CuInSb2S5 (Cmc21) by r2SCAN -> energy above hull 74 meV/atom, cohesive energy 3.29 eV/atom, density 4.82 g/cm³, formation energy with spin-orbit coupling -0.373 eV/atom
Na4OAt2 (#139) by r2SCAN+rVV10 shifted to the HSE06 gap -> onset of direct absorption at 1 per μm 3.03 eV, computed onset above band gap 0.06 eV, onset of direct absorption at 10 per μm 4.67 eV, direct absorption at 589 nm 0.00 per μm, efficiency of an ideal solar cell 0.5 μm thick by direct absorption 4.2 %